| Compound | Space group | System | Functional | Remark | Result |
|---|---|---|---|---|---|
| NaCu2InI6 | C2 | - | r²SCAN+rVV10 | - | heat of formation -0.58 eV per atom |
| bismuth cadmium sulfide Bi₂CdS₄ | C2/m | gap: own, wavelength: 589, thickness: 500 | r²SCAN+rVV10 with independent particles and r²SCAN+rVV10's gap, where absorption reaches 1 per μm | by direct transitions alone, 0.35 eV above the indirect gap | absorption onset (α = 1 μm⁻¹) 1.97 eV |